Compound	Case	Functional	Remark	Result
clean (2×2)-reconstructed GaAs(111)A surface	neutral Se atom on As's site, 1.66 nm² cell	r2SCAN+rVV10	includes a rearrangement of the surface	Bader charge of the Se atom (in the second atomic layer (a fourfold site)) -0.82 e
rutile MgF2	Se on the F site	DFT (r2SCAN)	-	Bader charge of the Se atom (defect charge +5) 2.47 e; Bader charge of the Se atom (defect charge +4) 1.85 e; Bader charge of the Se atom (defect charge +3) 1.23 e; Bader charge of the Se atom (defect charge +2) 0.57 e; Bader charge of the Se atom (defect charge +1) -0.09 e; Bader charge of the Se atom (defect charge 0) -0.75 e